Calculations on ZrIrPt (Pnma) with PBEsol yield a net magnetic moment of 0.0 μB/atom.
With r2SCAN, we obtain for BaPd2Zn2 (I4/mmm) a net magnetic moment of 0.0 μB/atom.
Calculations on Ca3SbP (Pm-3m) with r²SCAN+rVV10 yield a net magnetic moment of 0.0 μB/atom.
Calculations on C3H (P63/mcm, no. 193) with r2SCAN yield a net magnetic moment of 0.0 μB/atom.
With r2SCAN, we obtain for Y2Os (I4/mmm, no. 139) a net magnetic moment of 0.0 μB/atom.
With r²SCAN+rVV10, we obtain for CsTlF2 (Fm-3m) a net magnetic moment of 0.0 μB/atom.
Calculations on NaSrIrH6 (F-43m, no. 216) with r2SCAN yield a net magnetic moment of 0.0 μB/atom.
Calculations on YbNiBC (P4/nmm, no. 129) with r2SCAN yield a net magnetic moment of 0.0 μB/atom.
With r2SCAN, we obtain for CsAl(SeO4)2 (P-3, no. 147) a net magnetic moment of 0.0 μB/atom.
With r2SCAN, we obtain for TaTc (Pm-3m, no. 221) a net magnetic moment of 0.0 μB/atom.
Calculations on Ti4AgC2I (P-6m2, no. 187) with r²SCAN+rVV10 yield a net magnetic moment of 0.2 μB/atom.
Calculations on Li2CrO3 (Fddd, no. 70) with r²SCAN+U yield a net magnetic moment of 0.0 μB/atom.
Calculations on Al2GeC2 (P-3m1, no. 164) with r2SCAN yield a net magnetic moment of 0.0 μB/atom.
With r2SCAN, we obtain for LiPd (P-6m2, no. 187) a net magnetic moment of 0.0 μB/atom.
Calculations on LiRh6BeP3 (P-6m2, no. 187) with r2SCAN yield a net magnetic moment of 0.0 μB/atom.
With HSE06, we obtain for Mg15H22F8 (C2/m, no. 12) a net magnetic moment of 0.0 μB/atom.
Calculations on CsAu (P63/mmc, no. 194) with r²SCAN+rVV10 yield a net magnetic moment of 0.0 μB/atom.
With r2SCAN, we obtain for HgInBSe4 (I-4) a net magnetic moment of 0.0 μB/atom.
Calculations on PbHfF6 (R-3, no. 148) with r2SCAN yield a net magnetic moment of 0.0 μB/atom.
Calculations on TlHCl2 (I4/mcm, no. 140) with r2SCAN yield a net magnetic moment of 0.0 μB/atom.
Calculations on Nb3AsSe3 (P63/m, no. 176) with r2SCAN yield a net magnetic moment of 0.0 μB/atom.
Calculations on KAg4GaSe4 (P-42m) with r2SCAN yield a net magnetic moment of 0.0 μB/atom.
Calculations on Li2GeBr4 (Fmm2, no. 42) with r2SCAN yield a net magnetic moment of 0.0 μB/atom.
With PBE, we obtain for CuPtTe3 (R3m, no. 160) a net magnetic moment of 0.0 μB/atom.
With HSE06, we obtain for BiAsO4 (I41/a, no. 88) a net magnetic moment of 0.0 μB/atom.
Calculations on K2SiTe3 (P21/m, no. 11) with r²SCAN+rVV10 yield a net magnetic moment of 0.0 μB/atom.
With r²SCAN+rVV10, we obtain for NaAgCrO4 (Pnma) a net magnetic moment of 0.0 μB/atom.
Calculations on BaPt2 (P6/mmm, no. 191) with r2SCAN yield a net magnetic moment of 0.0 μB/atom.
Calculations on BaMg2As2 (I4/mmm, no. 139) with r2SCAN yield a net magnetic moment of 0.0 μB/atom.
Calculations on RbVTeO6 (Ima2) with r²SCAN+rVV10 yield a net magnetic moment of 0.0 μB/atom.
With r2SCAN, we obtain for La4BC5 (Cmmm, no. 65) a net magnetic moment of 0.0 μB/atom.
Calculations on Ra2CuHg (Amm2, no. 38) with r2SCAN yield a net magnetic moment of 0.0 μB/atom.